Simulation summary

crystal	space group	theory	result
RbKCo₂Cl₈	P1̄, no. 2	HSE06	theoretical band gap E_g 2.52 eV
As3Se2	R-3m	r2SCAN+rVV10	optical absorption per unit volume of a small spherical particle in water between 400 and 700 nm 6.2 μm²/μm³; optical absorption per unit volume of a small spherical particle in water between 700 and 1350 nm 6.3 μm²/μm³
CeScSb	I4/mmm, no. 139	r2SCAN+rVV10	average volume of cerium atoms by Bader partitioning 26.3 Å^3; average volume of scandium atoms by Bader partitioning 17.6 Å^3; average volume of antimony atoms by Bader partitioning 39.9 Å^3
Ag₂SiTe₃	Cc, no. 9	r2SCAN+rVV10	average QTAIM charge of Ag 0.15 e; average QTAIM charge of Si 0.83 e; average QTAIM charge of Te -0.38 e